First-principles data

[DFT (r2SCAN)] AlHf₂N MAX phase (P6₃/mmc), S as a dilute alloying solute: ΔH_sol(S on N site) = -1.18 eV, solution energy of S on the N site at saturation = 1.76 eV, relaxation volume of S on the N site = 10.6 Å3
[DFT (r2SCAN)] hafnium titanium nitride HfTi₃N₄ (Cmmm), S as a dilute alloying solute: ΔH_sol(S on N site) = -0.31 eV, solution energy of S on the N site at saturation = 2.15 eV, relaxation volume of S on the N site = 11.1 Å3